Simulation summary

crystal  case  method  remark  Arrhenius activation energy at 250 °C, relative to the adsorbed state [eV]  log10[k(250 °C)/s⁻¹] for the adsorbed precursor state reacting  log10(k_rev/s⁻¹) at 250 °C  log10 of the reactive uptake coefficient at 250 °C
a-SiO₂ with an OH site density of 4.1 sites/nm²  reaction O-H* + HfCl4 → O-HfCl3* + HCl at a full inhibitor layer of trimethoxy(propyl)silane (bound by Si(nPr)(OMe)3 + H* → SiC5H13O2* + CH4O; 2.8 per nm²), less one molecule per cell,, 1.45 nm² periodic slab, gas held at 10 Pa  transition-state theory on HSE06-D3(BJ)//r2SCAN+rVV10  not checked against measurements; an unconfirmed saddle; one patch of a glass that a learned potential made; the slab has a lower form; with estimated vibrations  0.42  9.1  10.1  0.0